DFT results

compound  symmetry  system  method  result
ScCoIn5  P4/mmm  Ni substituting for Co, 1 in 4  DFT (r2SCAN)  a 4.490 angstrom; unit-cell parameter c 7.287 angstrom; mean distance between the dopant and its 8 nearest neighbours 2.686 angstrom; lattice volume change on a per-atom basis 0.239 %
In₃AlAs₄  Cm  Fe replacing Al (FeAl) (site 2 of 2), 1-in-6 replacement  hybrid DFT (HSE06)  a 7.354 angstrom; cell length b 4.246 angstrom; unit-cell parameter c 27.79 angstrom; mean distance between the dopant and its 4 nearest neighbours 2.521 angstrom; lattice volume change on a per-atom basis -0.020 %
LaNiGe₃  I4mm  Si replacing Ge (SiGe) (5-fold site), 1-in-15 replacement  DFT (r2SCAN)  a 4.397 angstrom; unit-cell parameter c 9.653 angstrom; average distance from the impurity site to its closest neighbour 2.281 angstrom; lattice volume change on a per-atom basis -0.701 %
VRuGa  I4mm  W replacing vanadium (W_V), 1-in-9 replacement  DFT (r2SCAN)  a 3.011 angstrom; unit-cell parameter c 9.016 angstrom; mean distance between the dopant and its 14 nearest neighbours 2.788 angstrom; lattice volume change on a per-atom basis 0.887 %
PtNi₁₄Cu  Amm2  -  DFT (r2SCAN)  a 8.157 angstrom; cell length b 4.986 angstrom; unit-cell parameter c 8.656 angstrom
Ba2PtSi  Amm2  -  DFT (r2SCAN)  a 4.521 angstrom; cell length b 5.131 angstrom; unit-cell parameter c 10.83 angstrom
Ca₅AuSi₂  Fmmm  Bi replacing Si (BiSi), 1-in-8 replacement  DFT (PBEsol)  a 10.69 angstrom; cell length b 10.71 angstrom; unit-cell parameter c 14.99 angstrom; average distance from the impurity site to its closest neighbour 2.697 angstrom; lattice volume change on a per-atom basis 1.843 %
YNi₂In  P6₃/mmc  -  DFT (r2SCAN)  a 4.366 angstrom; unit-cell parameter c 8.537 angstrom; volumetric mass density 7.568 g cm⁻³; average distance from each atom to its closest neighbor 2.662 angstrom; shortest nearest-neighbor distance 2.611 angstrom
Rh₃In  I4/mmm  -  DFT (r2SCAN)  a 3.955 angstrom; unit-cell parameter c 7.703 angstrom
Y₂Pt₅Si₂  P4/mmm  Ca replacing Y (CaY) (12-fold site), 1-in-8 replacement  DFT (r2SCAN)  a 4.143 angstrom; unit-cell parameter c 8.968 angstrom; mean distance between the dopant and its 12 nearest neighbours 2.953 angstrom; lattice volume change on a per-atom basis -0.182 %
Sr₂MnPt₇P₃  F222  S replacing P (SP) (4-fold site), 1-in-6 replacement  DFT (r2SCAN)  a 5.792 angstrom; cell length b 5.802 angstrom; unit-cell parameter c 27.10 angstrom; mean distance between the dopant and its 4 nearest neighbours 2.436 angstrom; lattice volume change on a per-atom basis 0.372 %
RuCoNi  C2/m  -  DFT (r2SCAN)  a 10.63 angstrom; cell length b 2.616 angstrom; unit-cell parameter c 5.257 angstrom; volumetric mass density 10.26 g cm⁻³; average distance from each atom to its closest neighbor 2.483 angstrom; lattice parameter β (conventional cell) 104.2 °
CaN₆  Fddd  As replacing N (AsN) (2-fold site), 1-in-36 replacement  hybrid DFT (HSE06)  a 6.004 angstrom; cell length b 11.14 angstrom; unit-cell parameter c 11.52 angstrom; mean distance between the dopant and its 2 nearest neighbours 1.624 angstrom; lattice volume change on a per-atom basis 2.319 %
Cs₂ZrSe₃  Cmcm  Nb replacing Zr (NbZr), 1-in-4 replacement  hybrid DFT (HSE06)  a 13.32 angstrom; cell length b 9.561 angstrom; unit-cell parameter c 7.133 angstrom; mean distance between the dopant and its 5 nearest neighbours 2.559 angstrom; lattice volume change on a per-atom basis -0.985 %
InBi  P6₃mc  Sn replacing Bi (SnBi), 1-in-18 replacement  DFT (r2SCAN)  a 4.747 angstrom; unit-cell parameter c 7.860 angstrom; mean distance between the dopant and its 4 nearest neighbours 2.810 angstrom; lattice volume change on a per-atom basis -0.614 %
Hf₅S₄Se₆  P1̄  Te replacing S (TeS) (site 2 of 2), 1-in-8 replacement  r2SCAN+D3(BJ)  a 3.714 angstrom; cell length b 7.198 angstrom; unit-cell parameter c 14.27 angstrom; mean distance between the dopant and its 3 nearest neighbours 2.859 angstrom; lattice volume change on a per-atom basis 2.372 %
Ti₂Pd₃In  P3̄m1  Au replacing Pd (AuPd) (next to 1 In, 6 Pd and 7 Ti), 1-in-18 replacement  DFT (r2SCAN)  a 4.505 angstrom; unit-cell parameter c 11.18 angstrom; mean distance between the dopant and its 14 nearest neighbours 2.933 angstrom; lattice volume change on a per-atom basis 0.458 %
Ag₂GeSeTe₂  Cm  Bi replacing Te (BiTe), 1-in-12 replacement  DFT (r2SCAN)  a 7.533 angstrom; cell length b 13.21 angstrom; unit-cell parameter c 7.109 angstrom; mean distance between the dopant and its 4 nearest neighbours 2.792 angstrom; lattice volume change on a per-atom basis 0.209 %
Y₂NiSi₂  -  (001) slab, thickness: approx. 9 Å, indexing: ordered cell  DFT (PBEsol)  a 4.137 angstrom; cell length b 10.15 angstrom; average distance from each atom to its closest neighbor 2.560 angstrom; height difference Δz between the highest and lowest atoms 6.932 angstrom
delafossite YCuO₂  R3̄m  In replacing Cu (InCu), 1-in-13 replacement  hybrid DFT (HSE06)  a 3.526 angstrom; unit-cell parameter c 17.23 angstrom; mean distance between the dopant and its 2 nearest neighbours 2.197 angstrom; lattice volume change on a per-atom basis 0.946 %
ZnAl2Te4  P-42m  In substituting for Zn, 1 in 4  DFT (r2SCAN)  a 5.973 angstrom; unit-cell parameter c 6.221 angstrom; mean distance between the dopant and its 4 nearest neighbours 2.948 angstrom; lattice volume change on a per-atom basis 2.936 %
BaAg₂SiS₃Se  Cm  Cl replacing Se (ClSe), 1-in-4 replacement  DFT (r2SCAN)  a 8.069 angstrom; cell length b 9.748 angstrom; unit-cell parameter c 6.291 angstrom; average distance from the impurity site to its closest neighbour 2.207 angstrom; lattice volume change on a per-atom basis 0.782 %
CaZn₄Si₃  P4/mmm  -  DFT (r2SCAN)  a 4.239 angstrom; unit-cell parameter c 7.756 angstrom
MnPt12In3  P4/mmm  -  DFT (PBEsol)  a 3.969 angstrom; unit-cell parameter c 15.80 angstrom